DFT results

Calculations on rhombohedral ordered Cd0.5Zn0.5Se0.5S0.5 in R3m, rhombohedral with r²SCAN yield a bulk modulus of 60 GPa.

Calculations on orthorhombic AlNZr3 in Cmcm, orthorhombic with linear response in r²SCAN yield an electron-phonon coupling λ of 0.37.

With AMSET without the carriers' screening of phonons (r²SCAN's bands fitted to HSE06's, with spin-orbit coupling), we obtain for tetragonal ordered Mg0.25Hg0.25Cd0.5Se in I-42m, tetragonal a mobility of electrons at 600 K by AMSET of 98 cm²/(V s), a peak power factor with electrons at 600 K by AMSET of 3.1 μW/(cm K²), a Seebeck coefficient with 10¹⁹ electrons per cm³ at 600 K by AMSET of -154 μV/K, a peak figure of merit with electrons at 600 K for an assumed lattice of 0.16, a mobility of electrons at 600 K by AMSET along the second-best axis of 97 cm²/(V s) and a rate at which polar phonons scatter electrons in the pure crystal at 600 K of 117.2 per ps.

Calculations on orthorhombic Co6Fe5Ga in Immm, orthorhombic with r²SCAN yield a shear modulus of 117 GPa and a Young's modulus of 293 GPa.

Calculations on orthorhombic CsNbO6W in Ima2, orthorhombic with r²SCAN yield a volume of 15.8 Å³/atom.

Calculations on Ce3VO6 in R-3 with r²SCAN+U yield a formation energy of -3.45 eV/atom.

Calculations on orthorhombic ordered Sb2Se1.5S1.5 in Pmc2_1, orthorhombic with r²SCAN with independent particles and HSE06's gap, at long wavelengths yield a long-wave birefringence by independent particles of 0.609 and a long-wave refractive index by independent particles of 3.94.

With r²SCAN, we obtain for orthorhombic KI3 (potassium triiodide) in Pnma, orthorhombic a computed band gap of 2.02 eV.